With r²SCAN, we obtain for an O atom (neighbours Zn at 1.86 Å (which has 3 O), Zn at 1.95 Å (4 O), Zn at 2.02 Å (4 O), Zn at 2.12 Å (5 O); 2.69 Å from the defect) at an O vacancy (charge +2; the missing O was bonded to 1 In and 3 Zn; nearest metals Zn at 2.2 Å, Zn at 2.4 Å, Zn at 2.4 Å, In at 2.6 Å and Zn at 3.1 Å) in amorphous In-Zn-O with In:Zn = 1:3 (remark: not checked against measurements; a learned potential made the glass; without the cell's charged background, about 0.2 eV higher per unit of positive charge; with the core hole its sign may differ) an initial-state chemical shift of the O 1s binding energy from its mean in the defect-free film of 0.10 eV and an O 1s binding energy shift in the initial-state approximation, relative to the same atom without the defect of 0.61 eV.
Calculations on an O atom (bonded to 2 In and 1 Ga; 3.05 Å from the defect) at an O vacancy (charge 0; the missing O was bonded to 3 In and 1 Ga; nearest metals In at 1.9 Å, In at 2.1 Å, In at 2.4 Å, Ga at 2.4 Å and Ga at 3.7 Å) in amorphous In-Ga-Zn oxide (In:Ga:Zn = 3:2:1) with r²SCAN (remark: not checked against measurements; a learned potential made the glass; it may ionize in a larger cell; with the core hole its sign may differ) yield an initial-state chemical shift of the O 1s binding energy from its mean in the defect-free film of -0.26 eV and an O 1s binding energy shift in the initial-state approximation, relative to the same atom without the defect of 0.05 eV.
With r²SCAN, we obtain for an O atom (bonded to 2 In and 1 Ga; 2.66 Å from the defect) at an O vacancy holding two H (charge +2; as one H on metal and a hydroxyl; the missing O was bonded to 2 In and 2 Zn; nearest metals Zn at 1.9 Å, In at 2.2 Å, In at 2.5 Å, Zn at 2.6 Å and Ga at 3.3 Å) in amorphous In-Ga-Zn oxide (In:Ga:Zn = 1:1:2) (remark: not checked against measurements; a learned potential made the glass; without the cell's charged background, about 0.2 eV higher per unit of positive charge; with the core hole its sign may differ) an initial-state chemical shift of the O 1s binding energy from its mean in the defect-free film of 0.08 eV and an O 1s binding energy shift in the initial-state approximation, relative to the same atom without the defect of 0.30 eV.
Calculations on an O atom (neighbours Ga at 1.82 Å (which has 5 O), Zn at 1.94 Å (4 O), In at 2.10 Å (6 O)) in a-InGaZnO (In:Ga:Zn = 5:1:6) (defect-free, quenched sample 6) with r²SCAN (remark: not checked against measurements; a learned potential made the glass) yield an initial-state chemical shift of the O 1s binding energy from its mean in the defect-free film of -0.21 eV.
Calculations on an O atom (bonded to 3 Ga; 3.39 Å from the defect) at an O vacancy (charge 0; the missing O was bonded to 4 Ga; nearest metals Ga at 1.9 Å, Ga at 1.9 Å, Ga at 2.4 Å, Ga at 2.8 Å and Ga at 3.1 Å) in amorphous In-Ga oxide (In:Ga = 1:5) with r²SCAN (remark: not checked against measurements; a learned potential made the glass; includes a lasting rearrangement of the glass; with the core hole its sign may differ) yield an initial-state chemical shift of the O 1s binding energy from its mean in the defect-free film of -0.79 eV and an O 1s binding energy shift in the initial-state approximation, relative to the same atom without the defect of -0.70 eV.
With r²SCAN, we obtain for an O atom (bonded to 2 Ga and 1 Zn; 3.29 Å from the defect) at interstitial H (charge -1; as a hydroxyl; nearest metals Ga at 2.4 Å, Ga at 2.5 Å, Ga at 2.6 Å, Ga at 3.0 Å and In at 3.1 Å) in a-InGaZnO (In:Ga:Zn = 1:4:1) (remark: not checked against measurements; a learned potential made the glass; metals trap two of the electrons, and in HSE06 such forms are almost never as stable as charge +1; without the cell's charged background, about 0.2 eV higher per unit of positive charge; with the core hole its sign may differ) an initial-state chemical shift of the O 1s binding energy from its mean in the defect-free film of -0.24 eV and an O 1s binding energy shift in the initial-state approximation, relative to the same atom without the defect of 0.42 eV.
With r²SCAN, we obtain for an O atom (bonded to 4 Zn; 3.37 Å from the defect) at an O vacancy holding one H (charge +1; as H on metal; the missing O was bonded to 1 Ga and 2 Zn; nearest metals Zn at 1.7 Å, Zn at 1.9 Å, Ga at 2.4 Å, Zn at 2.8 Å and Zn at 2.8 Å) in amorphous Ga-Zn-O with Ga:Zn = 1:5 (remark: not checked against measurements; a learned potential made the glass; without the cell's charged background, about 0.2 eV higher per unit of positive charge; with the core hole its sign may differ) an initial-state chemical shift of the O 1s binding energy from its mean in the defect-free film of -0.28 eV and an O 1s binding energy shift in the initial-state approximation, relative to the same atom without the defect of 0.01 eV.
With r²SCAN, we obtain for an O atom (bonded to 2 Ga and 1 Zn; 2.39 Å from the defect) at interstitial H (charge +1; as a hydroxyl; nearest metals In at 2.7 Å, In at 2.8 Å, Zn at 2.8 Å, Zn at 2.8 Å and Ga at 3.1 Å) in a-InGaZnO (In:Ga:Zn = 2:1:3) (remark: not checked against measurements; a learned potential made the glass; includes a lasting rearrangement of the glass; without the cell's charged background, about 0.2 eV higher per unit of positive charge; with the core hole its sign may differ) an initial-state chemical shift of the O 1s binding energy from its mean in the defect-free film of 0.64 eV and an O 1s binding energy shift in the initial-state approximation, relative to the same atom without the defect of 0.39 eV.
Calculations on an O atom (bonded to 3 In and 1 Zn; 2.91 Å from the defect) at an O vacancy with one H 3.2 Å away (charge -1; as H on metal; the missing O was bonded to 3 In and 1 Ga; the metals nearest to the vacant site are Zn at 1.4 Å, In at 1.8 Å, In at 2.3 Å, Ga at 3.0 Å and Ga at 3.5 Å) in amorphous InGaZnO4 of low density (5.53 g/cm³) with r²SCAN (remark: not checked against measurements; a learned potential made the glass; metals trap two of the electrons, and in HSE06 such forms are almost never as stable as charge +1; includes a lasting rearrangement of the glass; without the cell's charged background, about 0.2 eV higher per unit of positive charge; with the core hole its sign may differ) yield an initial-state chemical shift of the O 1s binding energy from its mean in the defect-free film of 0.23 eV and an O 1s binding energy shift in the initial-state approximation, relative to the same atom without the defect of 0.26 eV.
Calculations on an O atom (bonded to 3 Ga; 2.73 Å from the defect) at an O vacancy (charge 0; the missing O was bonded to 2 Ga and 1 Zn; nearest metals Ga at 1.6 Å, Ga at 1.7 Å, Zn at 2.7 Å, Ga at 3.4 Å and Zn at 3.5 Å) in a-InGaZnO (In:Ga:Zn = 2:3:1) with r²SCAN (remark: not checked against measurements; a learned potential made the glass; with the core hole its sign may differ) yield an initial-state chemical shift of the O 1s binding energy from its mean in the defect-free film of 0.21 eV and an O 1s binding energy shift in the initial-state approximation, relative to the same atom without the defect of -0.08 eV.
With r²SCAN, we obtain for an O atom (bonded to 2 In and 1 Ga; 3.05 Å from the defect) at interstitial H (charge -1; as H on metal; nearest metals In at 1.9 Å, In at 1.9 Å, Ga at 2.3 Å, In at 3.2 Å and Ga at 3.3 Å) in amorphous In-Ga-O with In:Ga = 2:1 (remark: not checked against measurements; a learned potential made the glass; usually not the lowest form at this charge; without the cell's charged background, about 0.2 eV higher per unit of positive charge; with the core hole its sign may differ) an initial-state chemical shift of the O 1s binding energy from its mean in the defect-free film of -0.22 eV and an O 1s binding energy shift in the initial-state approximation, relative to the same atom without the defect of -0.14 eV.
With r²SCAN, we obtain for an O atom (bonded to 2 Ga and 2 Zn; 2.86 Å from the defect) at an O vacancy holding one H (charge -1; as H on metal; the missing O was bonded to 1 In and 2 Ga; nearest metals Ga at 1.9 Å, In at 2.0 Å, Ga at 2.5 Å, Zn at 2.7 Å and In at 3.1 Å) in a-InGaZnO (In:Ga:Zn = 1:2:1) (remark: not checked against measurements; a learned potential made the glass; metals trap two of the electrons, and in HSE06 such forms are almost never as stable as charge +1; includes a lasting rearrangement of the glass; without the cell's charged background, about 0.2 eV higher per unit of positive charge; with the core hole its sign may differ) an initial-state chemical shift of the O 1s binding energy from its mean in the defect-free film of -0.10 eV and an O 1s binding energy shift in the initial-state approximation, relative to the same atom without the defect of -0.05 eV.
With r²SCAN, we obtain for an O atom (bonded to 2 In and 2 Zn; 3.27 Å from the defect) at an O vacancy (charge +2; the missing O was bonded to 1 In and 3 Zn; nearest metals Zn at 2.0 Å, Zn at 2.1 Å, Zn at 2.5 Å, In at 2.8 Å and In at 2.9 Å) in amorphous In-Zn oxide (In:Zn = 1:2) (remark: not checked against measurements; a learned potential made the glass; includes a lasting rearrangement of the glass; without the cell's charged background, about 0.2 eV higher per unit of positive charge; with the core hole its sign may differ) an initial-state chemical shift of the O 1s binding energy from its mean in the defect-free film of 0.73 eV and an O 1s binding energy shift in the initial-state approximation, relative to the same atom without the defect of 0.56 eV.
With r²SCAN, we obtain for an O atom (neighbours Ga at 1.80 Å (which has 4 O), Ga at 1.83 Å (4 O), Zn at 2.03 Å (5 O)) in amorphous Ga-Zn-O with Ga:Zn = 5:1 (defect-free, quenched sample 7) (remark: not checked against measurements; a learned potential made the glass) an initial-state chemical shift of the O 1s binding energy from its mean in the defect-free film of -0.46 eV.
Calculations on an O atom (bonded to 1 Ga and 3 Zn; 2.91 Å from the defect) at an O vacancy with one H 2.1 Å away (charge +1; as H on metal; the missing O was bonded to 3 Ga; the metals nearest to the vacant site are Ga at 1.9 Å, Ga at 2.2 Å, Ga at 2.4 Å, Zn at 2.6 Å and Zn at 2.7 Å) in amorphous Ga-Zn-O with Ga:Zn = 1:2 with r²SCAN (remark: not checked against measurements; a learned potential made the glass; without the cell's charged background, about 0.2 eV higher per unit of positive charge; with the core hole its sign may differ) yield an initial-state chemical shift of the O 1s binding energy from its mean in the defect-free film of 0.32 eV and an O 1s binding energy shift in the initial-state approximation, relative to the same atom without the defect of 0.23 eV.
Calculations on an O atom (bonded to 1 Ga and 3 Zn; 3.30 Å from the defect) at an O vacancy holding one H (charge -1; as H on metal; the missing O was bonded to 1 In, 1 Ga and 2 Zn; nearest metals Ga at 1.7 Å, Zn at 1.9 Å, Zn at 1.9 Å, In at 2.6 Å and Ga at 3.2 Å) in a-InGaZnO (In:Ga:Zn = 4:2:3) with r²SCAN (remark: not checked against measurements; a learned potential made the glass; metals trap two of the electrons, and in HSE06 such forms are almost never as stable as charge +1; without the cell's charged background, about 0.2 eV higher per unit of positive charge; with the core hole its sign may differ) yield an initial-state chemical shift of the O 1s binding energy from its mean in the defect-free film of 0.26 eV and an O 1s binding energy shift in the initial-state approximation, relative to the same atom without the defect of -0.22 eV.
With r²SCAN, we obtain for an O atom (bonded to 1 In and 2 Ga; 3.65 Å from the defect) at an O vacancy (charge 0; the missing O was bonded to 1 In and 2 Zn; nearest metals Zn at 1.7 Å, Zn at 1.8 Å, In at 1.8 Å, In at 3.2 Å and Ga at 3.5 Å) in a-InGaZnO (In:Ga:Zn = 3:1:2) (remark: not checked against measurements; a learned potential made the glass; with the core hole its sign may differ) an initial-state chemical shift of the O 1s binding energy from its mean in the defect-free film of 0.09 eV and an O 1s binding energy shift in the initial-state approximation, relative to the same atom without the defect of -0.07 eV.
Calculations on an O atom (bonded to 3 Ga; 2.76 Å from the defect) at an O vacancy holding one H (charge -1; as H on metal; the missing O was bonded to 2 In and 2 Ga; nearest metals In at 1.8 Å, Ga at 2.0 Å, In at 2.1 Å, Ga at 2.5 Å and Ga at 3.7 Å) in amorphous In-Ga-O with In:Ga = 1:2 with r²SCAN (remark: not checked against measurements; a learned potential made the glass; metals trap two of the electrons, and in HSE06 such forms are almost never as stable as charge +1; without the cell's charged background, about 0.2 eV higher per unit of positive charge; with the core hole its sign may differ) yield an initial-state chemical shift of the O 1s binding energy from its mean in the defect-free film of -0.09 eV and an O 1s binding energy shift in the initial-state approximation, relative to the same atom without the defect of 0.01 eV.
With r²SCAN, we obtain for an O atom (bonded to 4 In; 3.97 Å from the defect) at interstitial H (charge +1; as a hydroxyl; nearest metals Ga at 2.4 Å, Zn at 2.4 Å, Zn at 2.7 Å, In at 3.0 Å and In at 3.2 Å) in a-InGaZnO (In:Ga:Zn = 3:1:1) (remark: not checked against measurements; a learned potential made the glass; without the cell's charged background, about 0.2 eV higher per unit of positive charge; with the core hole its sign may differ) an initial-state chemical shift of the O 1s binding energy from its mean in the defect-free film of 0.19 eV and an O 1s binding energy shift in the initial-state approximation, relative to the same atom without the defect of 0.07 eV.
Calculations on an O atom (bonded to 3 In and 1 Zn; to 2 In and 1 Zn without the defect; 2.72 Å from the defect) at an O vacancy (charge +2; the missing O was bonded to 3 In; nearest metals In at 2.3 Å, In at 2.4 Å, In at 2.5 Å, Zn at 3.2 Å and In at 3.4 Å) in a-InGaZnO (In:Ga:Zn = 2:1:2) with r²SCAN (remark: not checked against measurements; a learned potential made the glass; includes a lasting rearrangement of the glass; without the cell's charged background, about 0.2 eV higher per unit of positive charge; with the core hole its sign may differ) yield an initial-state chemical shift of the O 1s binding energy from its mean in the defect-free film of -0.08 eV and an O 1s binding energy shift in the initial-state approximation, relative to the same atom without the defect of 0.22 eV.
Calculations on an O atom (bonded to 2 Ga and 1 Zn; 2.75 Å from the defect) at interstitial H (charge +1; as a hydroxyl; nearest metals Zn at 2.2 Å, Ga at 2.3 Å, Zn at 2.4 Å, Zn at 2.6 Å and Ga at 2.6 Å) in amorphous Ga-Zn-O with Ga:Zn = 1:1 with r²SCAN (remark: not checked against measurements; a learned potential made the glass; without the cell's charged background, about 0.2 eV higher per unit of positive charge; with the core hole its sign may differ) yield an initial-state chemical shift of the O 1s binding energy from its mean in the defect-free film of -0.21 eV and an O 1s binding energy shift in the initial-state approximation, relative to the same atom without the defect of -0.01 eV.
Calculations on an O atom (bonded to 1 In, 1 Ga and 2 Zn; 2.33 Å from the defect) at interstitial H (charge -1; as H on metal; nearest metals In at 1.9 Å, Ga at 1.9 Å, Zn at 2.0 Å, Ga at 3.1 Å and Ga at 3.3 Å) in a-InGaZnO (In:Ga:Zn = 1:3:2) with r²SCAN (remark: not checked against measurements; a learned potential made the glass; usually not the lowest form at this charge; without the cell's charged background, about 0.2 eV higher per unit of positive charge; with the core hole its sign may differ) yield an initial-state chemical shift of the O 1s binding energy from its mean in the defect-free film of 0.06 eV and an O 1s binding energy shift in the initial-state approximation, relative to the same atom without the defect of -0.63 eV.
Calculations on an O atom (bonded to 2 Ga and 1 Zn; 3.51 Å from the defect) at an O vacancy (charge 0; the missing O was bonded to 3 Ga; nearest metals Ga at 1.6 Å, Ga at 1.7 Å, Zn at 3.4 Å, Zn at 3.4 Å and Ga at 3.5 Å) in amorphous Ga-Zn-O with Ga:Zn = 2:1 with r²SCAN (remark: not checked against measurements; a learned potential made the glass; includes a lasting rearrangement of the glass; with the core hole its sign may differ) yield an initial-state chemical shift of the O 1s binding energy from its mean in the defect-free film of 0.50 eV and an O 1s binding energy shift in the initial-state approximation, relative to the same atom without the defect of 0.25 eV.
Calculations on an O atom (bonded to 1 In, 1 Ga and 1 Zn; 3.99 Å from the defect) at interstitial H (charge +1; as a hydroxyl; nearest metals Zn at 2.3 Å, Zn at 2.4 Å, Zn at 2.6 Å, In at 2.8 Å and Zn at 3.0 Å) in amorphous In-Ga-Zn oxide (In:Ga:Zn = 5:1:3) with r²SCAN (remark: not checked against measurements; a learned potential made the glass; without the cell's charged background, about 0.2 eV higher per unit of positive charge; with the core hole its sign may differ) yield an initial-state chemical shift of the O 1s binding energy from its mean in the defect-free film of -0.02 eV and an O 1s binding energy shift in the initial-state approximation, relative to the same atom without the defect of 0.26 eV.
Calculations on an O atom (bonded to 1 In, 1 Ga and 1 Zn; 3.46 Å from the defect) at interstitial H (charge -1; as a hydroxyl; nearest metals Zn at 2.3 Å, Zn at 2.3 Å, Zn at 2.6 Å, Zn at 2.7 Å and In at 2.8 Å) in a-InGaZnO (In:Ga:Zn = 1:3:6) with r²SCAN (remark: not checked against measurements; a learned potential made the glass; metals trap two of the electrons, and in HSE06 such forms are almost never as stable as charge +1; without the cell's charged background, about 0.2 eV higher per unit of positive charge; with the core hole its sign may differ) yield an initial-state chemical shift of the O 1s binding energy from its mean in the defect-free film of -0.39 eV and an O 1s binding energy shift in the initial-state approximation, relative to the same atom without the defect of -0.34 eV.
With r²SCAN, we obtain for an O atom (bonded to 3 In and 1 Zn; 2.97 Å from the defect) at an O vacancy holding one H (charge -1; as H on metal; the missing O was bonded to 4 In; nearest metals In at 1.7 Å, In at 2.4 Å, In at 2.5 Å, In at 2.5 Å and Zn at 2.8 Å) in amorphous In-Zn-O with In:Zn = 2:1 (remark: not checked against measurements; a learned potential made the glass; it may ionize in a larger cell; metals trap two of the electrons, and in HSE06 such forms are almost never as stable as charge +1; includes a lasting rearrangement of the glass; without the cell's charged background, about 0.2 eV higher per unit of positive charge; with the core hole its sign may differ) an initial-state chemical shift of the O 1s binding energy from its mean in the defect-free film of -0.22 eV and an O 1s binding energy shift in the initial-state approximation, relative to the same atom without the defect of 0.01 eV.
Calculations on an O atom (bonded to 3 Ga; 3.68 Å from the defect) at an O vacancy holding one H (charge -1; as H on metal; the missing O was bonded to 3 Ga; nearest metals Ga at 2.0 Å, Ga at 2.0 Å, Ga at 2.6 Å, Ga at 2.7 Å and Ga at 3.0 Å) in amorphous form of Ga2O3 with r²SCAN (remark: not checked against measurements; a learned potential made the glass; metals trap two of the electrons; without the cell's charged background, about 0.2 eV higher per unit of positive charge; with the core hole its sign may differ) yield an initial-state chemical shift of the O 1s binding energy from its mean in the defect-free film of -0.44 eV and an O 1s binding energy shift in the initial-state approximation, relative to the same atom without the defect of -0.28 eV.
Calculations on an O atom (bonded to 4 Zn; 3.06 Å from the defect) at an O vacancy holding one H (charge -1; as H on metal; the missing O was bonded to 2 In and 2 Zn; nearest metals Zn at 1.8 Å, In at 2.3 Å, In at 2.4 Å, Zn at 2.7 Å and Zn at 3.6 Å) in amorphous In-Zn-O with In:Zn = 1:5 with r²SCAN (remark: not checked against measurements; a learned potential made the glass; it may ionize in a larger cell; metals trap two of the electrons, and in HSE06 such forms are almost never as stable as charge +1; without the cell's charged background, about 0.2 eV higher per unit of positive charge; with the core hole its sign may differ) yield an initial-state chemical shift of the O 1s binding energy from its mean in the defect-free film of 0.10 eV and an O 1s binding energy shift in the initial-state approximation, relative to the same atom without the defect of 0.07 eV.
Calculations on an O atom (bonded to 2 In and 1 Zn; 3.26 Å from the defect) at an O vacancy (charge 0; the missing O was bonded to 3 In and 1 Zn; nearest metals In at 2.1 Å, In at 2.1 Å, Zn at 2.6 Å, In at 2.9 Å and Zn at 3.7 Å) in a-InGaZnO (In:Ga:Zn = 10:1:1) with r²SCAN (remark: not checked against measurements; a learned potential made the glass; with the core hole its sign may differ) yield an initial-state chemical shift of the O 1s binding energy from its mean in the defect-free film of -0.72 eV and an O 1s binding energy shift in the initial-state approximation, relative to the same atom without the defect of -0.23 eV.